At the DFT (r2SCAN) level, TiLi₄O₄ (Cmcm, #63) (evaluated at temperature T = 300 K) shows a lattice contribution to the thermal conductivity of 10 W/(m·K), a phonon thermal conductivity of the isotopically pure crystal of 10 W/(m·K), a lattice thermal conductivity at a grain size of 100 nm of 7.0 W/(m·K), a phonon thermal diffusivity D_ph of 3.4 mm²/s, a constant-volume heat capacity of 2.98 MJ/(m³ K) and a heat-capacity-weighted anharmonic phonon linewidth as a percentage of frequency of 2.1. At the DFT (r2SCAN) level, SrB₂S₄ (P2₁/c, #14) (evaluated at temperature T = 300 K) shows a lattice thermal conductivity κ_L in the a direction of 1.8 W/(m·K), a lattice thermal conductivity κ_l in the b direction of 2.1 W/(m·K) and a phonon thermal conductivity parallel to c of 2.9 W/(m·K). At the r2SCAN+U level, Ta₃TiO₆ (R-3, #148) shows a u_rms of Ti along c at 298 K of 0.058 Å, a square root of the mean-square displacement (MSD) of Ti along an axis normal to c at 298 K of 0.061 Å, a u_rms of Ta along c at 298 K of 0.049 Å, a square root of the mean-square displacement (MSD) of Ta along an axis normal to c at 298 K of 0.051 Å, a u_rms of O along c at 298 K of 0.073 Å and a square root of the mean-square displacement (MSD) of O along an axis normal to c at 298 K of 0.071 Å. At the DFT (r2SCAN) level, Cu₂BaGeS₄ (P3₁21, #152) shows a square of the largest thickness-shear coupling factor k of 0.2 %, a maximum e_31,f of 0.11 C m⁻² and a maximum piezoelectric energy-harvesting figure of merit (FOM) of 0.14 GPa.